First-principles data

1. Sc2Os intermetallic (I4/mmm): DFT-r2SCAN mean linear thermal expansion coefficient at room temperature within the full quasi-harmonic approximation (r2SCAN) 7.5 ×10⁻⁶ K⁻¹, proportion of the positive part of the thermal expansion coefficient α at room temperature cancelled by phonons with Grüneisen parameter γ < 0, from the r2SCAN functional 3 %, minimum principal CTE α_min at room temperature (r2SCAN) 4.4 ×10⁻⁶ K⁻¹, r2SCAN linear thermal expansion coefficient (LTEC) along the direction of maximum expansion at room temperature 12.9 ×10⁻⁶ K⁻¹
2. Nb3N5 (niobium nitride) (Cmcm): DFT-r2SCAN mean linear thermal expansion coefficient at room temperature within the full quasi-harmonic approximation (r2SCAN) 5.5 ×10⁻⁶ K⁻¹, proportion of the positive part of the thermal expansion coefficient α at room temperature cancelled by phonons with Grüneisen parameter γ < 0, from the r2SCAN functional 10 %
3. MgMoO4 (magnesium molybdenum oxide) (P-1): DFT-r2SCAN mean linear thermal expansion coefficient at room temperature within the full quasi-harmonic approximation (r2SCAN) 11.2 ×10⁻⁶ K⁻¹, proportion of the positive part of the thermal expansion coefficient α at room temperature cancelled by phonons with Grüneisen parameter γ < 0, from the r2SCAN functional 2 %
4. CsPaO3 (cesium protactinium oxide) (Pm-3m): DFT-r2SCAN mean linear thermal expansion coefficient at room temperature within the full quasi-harmonic approximation (r2SCAN) 9.7 ×10⁻⁶ K⁻¹, proportion of the positive part of the thermal expansion coefficient α at room temperature cancelled by phonons with Grüneisen parameter γ < 0, from the r2SCAN functional 5 %
5. Ba3Y2O6 (barium yttrium oxide) (R-3c): DFT-r2SCAN mean linear thermal expansion coefficient at room temperature within the full quasi-harmonic approximation (r2SCAN) 15.0 ×10⁻⁶ K⁻¹, proportion of the positive part of the thermal expansion coefficient α at room temperature cancelled by phonons with Grüneisen parameter γ < 0, from the r2SCAN functional 0.00 %, minimum principal CTE α_min at room temperature (r2SCAN) 9.1 ×10⁻⁶ K⁻¹, r2SCAN linear thermal expansion coefficient (LTEC) along the direction of maximum expansion at room temperature 16.0 ×10⁻⁶ K⁻¹
6. Ni2ZrSb (nickel zirconium antimonide) (P63/mmc): DFT-r2SCAN mean linear thermal expansion coefficient at room temperature within the full quasi-harmonic approximation (r2SCAN) 12.5 ×10⁻⁶ K⁻¹, proportion of the positive part of the thermal expansion coefficient α at room temperature cancelled by phonons with Grüneisen parameter γ < 0, from the r2SCAN functional 0.00 %, minimum principal CTE α_min at room temperature (r2SCAN) 9.0 ×10⁻⁶ K⁻¹, r2SCAN linear thermal expansion coefficient (LTEC) along the direction of maximum expansion at room temperature 17.1 ×10⁻⁶ K⁻¹
7. Ti3Au2C2 (titanium gold carbide) (R-3m): DFT-r2SCAN mean linear thermal expansion coefficient at room temperature within the full quasi-harmonic approximation (r2SCAN) 10.9 ×10⁻⁶ K⁻¹, proportion of the positive part of the thermal expansion coefficient α at room temperature cancelled by phonons with Grüneisen parameter γ < 0, from the r2SCAN functional 0.00 %, minimum principal CTE α_min at room temperature (r2SCAN) 8.8 ×10⁻⁶ K⁻¹, r2SCAN linear thermal expansion coefficient (LTEC) along the direction of maximum expansion at room temperature 12.4 ×10⁻⁶ K⁻¹
8. Pb2Y2O7 (lead yttrium oxide) (Fd-3m): DFT-r2SCAN mean linear thermal expansion coefficient at room temperature within the full quasi-harmonic approximation (r2SCAN) 10.1 ×10⁻⁶ K⁻¹, proportion of the positive part of the thermal expansion coefficient α at room temperature cancelled by phonons with Grüneisen parameter γ < 0, from the r2SCAN functional 0.00 %
9. CaY2Al6 intermetallic (I41/amd): DFT-r2SCAN mean linear thermal expansion coefficient at room temperature within the full quasi-harmonic approximation (r2SCAN) 12.9 ×10⁻⁶ K⁻¹, proportion of the positive part of the thermal expansion coefficient α at room temperature cancelled by phonons with Grüneisen parameter γ < 0, from the r2SCAN functional 0.00 %